- Nb4N3 (space group I4/mmm), Ir migration by the vacancy mechanism, on Nb's site, paired with a vacancy of Nb: r²SCAN (remark: this method missed its lab check) activation energy of diffusion at a fixed vacancy concentration 3.09 eV
- trimolybdenum silicide (space group Pm3̄n, cubic), calcium diffusion via vacancies, replacing molybdenum, with a molybdenum-site vacancy as its partner: r²SCAN (remark: this method missed its lab check) activation energy of diffusion at a fixed vacancy concentration 2.65 eV
- RuTi (space group Pm3̄m, cubic), zirconium diffusion via vacancies, replacing titanium, with a titanium-site vacancy as its partner: PBEsol on r2SCAN geometries (remark: the same calculation in r2SCAN missed its lab check; an upper bound) activation energy of diffusion at a fixed vacancy concentration 2.49 eV
- Nb2N (space group P-31m), Zn migration by the vacancy mechanism, on Nb's site, paired with a vacancy of Nb: r²SCAN (remark: this method missed its lab check) activation energy of diffusion at a fixed vacancy concentration 2.93 eV
- iridium dioxide (space group P4₂/mnm, tetragonal), cobalt diffusion via vacancies, replacing iridium, with an iridium-site vacancy as its partner: PBEsol on r2SCAN geometries (remark: the same calculation in r2SCAN missed its lab check; a lower path may be missing) activation energy of diffusion at a fixed vacancy concentration 4.18 eV